LaCrO3 (space group Pm-3m)
functional: r²SCAN+U and HSE06
highest polar longitudinal optical phonon frequency: 776 1/cm

MgZn2O3 (space group Imm2)
functional: r²SCAN
highest polar longitudinal optical phonon frequency: 638 1/cm

BaMoO4 (space group I41/amd)
functional: r²SCAN
highest polar longitudinal optical phonon frequency: 926 1/cm

Ca3ZrSi2O9 (space group P21/c)
functional: r²SCAN
highest polar longitudinal optical phonon frequency: 1090 1/cm

BaCuO2(O2) (space group P-1)
functional: r²SCAN and HSE06
highest polar longitudinal optical phonon frequency: 1157 1/cm

CoO (space group R-3m)
functional: r²SCAN+U and HSE06
highest polar longitudinal optical phonon frequency: 581 1/cm
experiment: CoO (rock-salt, Fm-3m): zone-centre LO phonon = 520 cm⁻¹ (neutron scattering)

MgAl2S4 (space group Pnma)
functional: r²SCAN
highest polar longitudinal optical phonon frequency: 541 1/cm

La2Mo2O7 (space group I41/a)
functional: r²SCAN+U and HSE06
highest polar longitudinal optical phonon frequency: 639 1/cm

LaMn3Cr4O12 (space group Im-3)
functional: r²SCAN+U and HSE06
highest polar longitudinal optical phonon frequency: 722 1/cm

Sn2WO5 (space group P21/c)
functional: r²SCAN and r²SCAN+rVV10
highest polar longitudinal optical phonon frequency: 945 1/cm

NiCo4VS8 (space group R3m)
functional: r²SCAN+U and HSE06
highest polar longitudinal optical phonon frequency: 445 1/cm

Sr3ScP3 (space group Pnma)
functional: r²SCAN and r²SCAN+rVV10
highest polar longitudinal optical phonon frequency: 365 1/cm

AsS2 (space group C2)
functional: r²SCAN and r²SCAN+rVV10
highest polar longitudinal optical phonon frequency: 493 1/cm

MgCo2Mn2O8 (space group Imm2)
functional: r²SCAN+U and HSE06
highest polar longitudinal optical phonon frequency: 739 1/cm

BaSi6ON8 (space group Imm2)
functional: r²SCAN
highest polar longitudinal optical phonon frequency: 1238 1/cm

Ge3AsP2 (space group C2/m)
functional: r²SCAN and r²SCAN+rVV10
highest polar longitudinal optical phonon frequency: 380 1/cm